Computed values

Within PBEsol (partly with r2SCAN force constants) + T-matrix and Boltzmann transport, a substitutional Y impurity at the Si site (Y_Si) in 3C-silicon carbide (F-43m) (charge state -1, free-carrier scattering neglected, defect concentration 1 × 10²⁰ cm⁻³) (remark: the same calculation in r2SCAN missed its lab check on dopants that give free carriers; the defect's scattering is probably a little low; from a small supercell, whose images affect the defect strongly) is found to have a mean phonon-defect scattering rate (2 THz) of 1.4 ns⁻¹, a mean phonon-defect scattering rate (3 THz) of 24 ns⁻¹, a mean phonon-defect scattering rate (4 THz) of 670 ns⁻¹, a mean phonon-defect scattering rate (6 THz) of 97 ns⁻¹, a mean phonon-defect scattering rate (8 THz) of 110 ns⁻¹ and a mean phonon-defect scattering rate (12 THz) of 70 ns⁻¹.
Within PBEsol (partly with r2SCAN force constants) + T-matrix and Boltzmann transport, Ni at an interstitial site (Ni_i) in cubic diamond (carbon) (1 × 10²⁰ neutral defects per cubic centimeter) (remark: the same calculation in r2SCAN missed its lab check; from a small supercell, whose images affect the defect strongly) is found to have a mean phonon-defect scattering rate (4 THz) of 260 ns⁻¹, a mean phonon-defect scattering rate (6 THz) of 140 ns⁻¹, a mean phonon-defect scattering rate (8 THz) of 56 ns⁻¹, a mean phonon-defect scattering rate (12 THz) of 88 ns⁻¹, a mean phonon-defect scattering rate (16 THz) of 170 ns⁻¹ and a mean phonon-defect scattering rate (24 THz) of 170 ns⁻¹.
Within HSE06 (partly with r2SCAN force constants) + T-matrix and Boltzmann transport, aluminum vacancies in AlN (aluminum nitride) (charge state -3, free-carrier scattering neglected, defect concentration 1 × 10²⁰ cm⁻³) (remark: the same calculation in r2SCAN missed its lab check on dopants that give free carriers; the defect's scattering is probably a little low; a lower structure may have been missed; this charge state may not be the stable one) is found to have a mean phonon-defect scattering rate (2 THz) of 1.6 ns⁻¹, a mean phonon-defect scattering rate (3 THz) of 12 ns⁻¹, a mean phonon-defect scattering rate (4 THz) of 54 ns⁻¹, a mean phonon-defect scattering rate (6 THz) of 150 ns⁻¹, a mean phonon-defect scattering rate (8 THz) of 170 ns⁻¹ and a mean phonon-defect scattering rate (12 THz) of 140 ns⁻¹.